First-principles data

Calculations on a (110)-cut slab of Sr2MgZn intermetallic (thickness ≈ 8 Å) with PBEsol+D3(BJ) (remark: doubtful) yield a near-Fermi-level density of states (DOS, window half-width ≈ 0.2 eV) of 1.155 states/eV per atom.

Calculations on Pt at the Ag position in orthorhombic CaAgBi intermetallic (Cmc21) (1 of 8 replaced) with PBEsol yield a computed highest occupied to lowest unoccupied eigenvalue gap of 0.000 eV.